PtNiFe6N2 (space group Fm-3m, No. 225)
functional: LDA
remark: doubtful: it includes the strain energy of another functional's geometry
formation energy from the elements: -0.30 eV atom⁻¹

Ge5Si3C2 (space group Imm2), (010) surface, 5.4 Å film
functional: PET-OMAD-S (machine-learned potential)
E_surf: 1.00 J/m^2